First-principles data

Formula	Symmetry	System	Functional	Remark	Result
clean Si(001)-(2×1) apart from the reaction site	-	reaction SiH2* → SiH* + H* (decomposition of an adsorbed fragment; the group's H moves to a surface Si atom that is bonded to its site) bridging neighbouring atoms of two dimers in one row (Si and Ge), surface cell area 2.36 nm²	transition-state theory on r2SCAN+rVV10	this method missed its lab check on barriers; a state with two lone dangling bonds may have a lower, spin-polarized form	log₁₀ of the first-order rate constant for barrier crossing at 400 °C, in s⁻¹ 6.1; log₁₀ of the first-order rate constant for barrier crossing at 600 °C, in s⁻¹ 7.8; log₁₀ of the first-order rate constant for barrier crossing at 800 °C, in s⁻¹ 8.8; log₁₀ of the first-order rate constant for barrier crossing at 1000 °C, in s⁻¹ 9.5
gaseous AsHBr	-	name: bromohydridoarsenic	r2SCAN-D4//ωB97X-D3(BJ)	not checked against measurements	vertical ionization potential 8.93 eV; ionization energy (adiabatic) 8.87 eV; EA_vert 1.36 eV; EA (adiabatic) 1.50 eV; anion VDE 1.56 eV
amorphous multicomponent oxide with In, Ga and Zn cations in a mole ratio of 2:1:2	-	O atom (neighbours Ga at 1.83 Å (which has 4 O), Ga at 1.95 Å (5 O), In at 2.21 Å (6 O); 3.92 Å from the defect) at an O vacancy (charge 0; the missing O was bonded to 2 In, 1 Ga and 1 Zn; nearest metals Zn at 1.5 Å, In at 1.9 Å, Ga at 2.5 Å, In at 2.6 Å and Zn at 3.1 Å), broadened by 1 eV, energy scale aligned to the experimental peak of ZnO	r2SCAN with a full core hole	such values missed their lab check; a learned potential made the glass	O K-edge XANES onset energy at σ = 0.25 Mb 532.39 eV; absorption-weighted mean photon energy ⟨E⟩ at the O K edge from 528 to 548 eV 538.75 eV; 1st peak energy in O K-XANES (of 2 peaks) 534.4 eV; absorption peak position E_peak at the O K edge (peak 2 of 2) 537.3 eV
a-InGaZnO4 (cooling rate 3 K/ps)	-	O atom (bonded to 1 Ga and 2 Zn at 1.88 to 1.93 Å), sample 3, generated by quenching, no defect introduced	LAK on r2SCAN geometries	such values missed their lab check; a learned potential made the glass	C_Q(¹⁷O) 4.21 MHz
TiN(111), with a full layer of O in the places of the next N, and H on one O in three	-	reaction O-H* + HfCl4 → O-HfCl3* + HCl at a full inhibitor layer of trimethoxy(propyl)silane (bound by Si(nPr)(OMe)3 + H* → SiC5H13O2* + CH4O; 1.8 per nm²), less one molecule per cell,, 1.62 nm² cell, gas at 10 Pa	transition-state theory on rev-vdW-DF2//r2SCAN+rVV10	not checked against measurements; with estimated vibrations	log10 of the net turnover frequency in s⁻¹ at 150 °C, neglecting competing reactions 4.1; log10 of the net turnover frequency in s⁻¹ at 250 °C, neglecting competing reactions 4.1; log10 of the net turnover frequency in s⁻¹ at 350 °C, neglecting competing reactions 4.0
bare Ru(0001)	-	HfCl4 adsorbed on a full inhibitor layer of 2,2,6,6-tetramethyl-3,5-heptanedione (enol) (bound by Hthd → C11H19O2* + ½ H2; 1.9 per nm²), 1.57 nm² cell	optB88-vdW//r2SCAN+rVV10	not checked against measurements	non-dissociative adsorption energy (negative if bound) -0.63 eV
Pd atom dissolved interstitially in amorphous Ta4N5	-	seeded in the largest open-volume sites and relaxed, site-averaged	r2SCAN meta-GGA	a learned potential made the glass	Pd Bader charge in the transition state for the lowest-barrier migration hop -0.21 e; Bader volume of Pd at the transition state of the easiest hop 17.8 Å³; on-site magnetic moment of palladium at the saddle point of the lowest-activation-energy hop 0.0 Bohr magnetons; Pd nearest-neighbor distance in the transition state of the easiest hop 2.17 Å
wurtzite AlN	P63mc	Zr migration by the vacancy mechanism, path: the lowest for long-range travel, on Al's site, paired with a vacancy of Al, charge -2	DFT (PBEsol)	a rival form or path lies close; not checked against measurements	lowest principal component of the activation elastic dipole tensor, transition state minus the orientation average of the ground state (positive if the crystal expands) -6.9 eV; ΔP_2 (ΔP_1 ≤ ΔP_2 ≤ ΔP_3), principal values of the saddle-point elastic dipole minus the orientation-averaged ground-state dipole, positive = expansive -0.4 eV; largest principal value of the saddle-point elastic dipole tensor relative to the orientationally averaged ground-state dipole tensor (positive for lattice expansion) 14.6 eV